First-principles data

Formula	Space group	Case	Theory	Remark	Result
MgPtNiAl	F-43m	-	r2SCAN	-	a-axis lattice constant 6.036 Å; density 9.215 g/cm³; average nearest-neighbour interatomic distance 2.614 Å; separation of the closest pair of atoms 2.614 Å
trigonal CrS6Ta2	P-31m, no. 162	-	SCAN+rVV10	-	density of states within about 0.4 eV of the Fermi energy 0.312 states/eV per atom; spin polarisation near the Fermi level -54.47 %; largest local spin magnetic moment μ_spin 2.642 μ_B; TaS2–CrS2 mixing energy (P-3m1 endmembers as reference) -169.0 meV atom⁻¹
cubic titanium trialuminide	-	Si substitutional on Al, 1 out of 48	r2SCAN	-	substitution energy 0.5 eV
monoclinic NbS2Se2Sn	C2/m, no. 12	-	r2SCAN+D3(BJ)	-	density of states within about 0.2 eV of the Fermi energy 0.416 states/eV per atom
tetragonal PdRhY2	I4/mmm, no. 139	-	PBEsol	-	density of states within about 0.4 eV of the Fermi energy 0.529 states/eV per atom; G_VRH 37.78 GPa; Hill Young's modulus EH 101.7 GPa; νH 0.346; vL (polycrystal) 4.476 km/s; vt (polycrystal) 2.171 km/s
L12 NbRu3	Pm-3m, no. 221	Si substitutional on Nb, 25% Si doping	r2SCAN	-	a-axis lattice constant 3.847 Å; avg. dopant–NN distance (12 neighbors) 2.658 Å; volume change per atom -1.947 %
monoclinic Ge2S3Sb4Te5	Cm, no. 8	Cu substitutional on Ge (site 2 of 2), 1 out of 6	r2SCAN	-	calculated gap between the highest occupied and lowest unoccupied levels 0.000 eV
triclinic B2K2Se7	P-1, no. 2	neutral antisite B on the Se sublattice (site 3 of 4), 44 atoms per supercell	r2SCAN	-	net spin magnetisation per cell 1 μ_B; largest local spin magnetic moment μ_spin 0.263 μ_B
tetragonal FeNi3	P4/mmm, no. 123	(110) surface plane, 5.2 Å thick	HSE12s	doubtful	work function Φ 4.2 eV
Ca2YCu4Ge4	C2/m	Sr substituting for Ca, 1 in 6	HSE06	-	substitution energy 0.5 eV
orthorhombic ordered Mg0.75Zn0.25O	Imm2, no. 44	(100) surface plane, 5.2 Å thick	HSE06	-	calculated Eg 3.8 eV
CrCo4	I4/m	(001) surface, 5.2 Å film	PBEsol	doubtful	calculated Eg 0.0 eV